Calculated properties

- ordered SnTe₀.₂₅Se₀.₂₅S₁.₅ [R3m]: LDA (remark: doubtful: it includes the strain energy of another functional's geometry) energy of mixing from Sn2SeS3 and Sn2TeS3 in the R-3m structure 3.425 meV/atom